Simulation summary

Compound	System	Theory	Remark	Reaction energy E_rxn, non-interacting separate adsorbates [eV]
the reaction Ni(tmeda)Cl* → Ni(tmeda)* + Cl* on Al-terminated Ni2Al3(10-11)	tmeda: tetramethylethylenediamine	rev-vdW-DF2	this method puts whole depositions too far uphill	0.13
reaction Mo(C6H6)2* + O* → Mo(cyclo[CCHCHCHCHCH])(C6H6)* + OH* on Mo(111)	-	optB88-vdW//rev-vdW-DF2	this method puts whole depositions too far uphill; an adsorbate's ring lies on the surface, and has nearly left its metal	-3.15
reaction Al(Me-amd)Cl2* → Al(Me-amd)Cl* + Cl* on Al/Cu-terminated θ-CuAl2(101)	Me-amd: N,N'-dimethylacetamidinate	optB88-vdW//rev-vdW-DF2	this method puts whole depositions too far uphill	0.12
elementary step Al(CH3)Cl2* + * → AlCl2* + CH3* on Rh(100)	-	RPBE//rev-vdW-DF2	this method puts whole depositions too far uphill	-0.19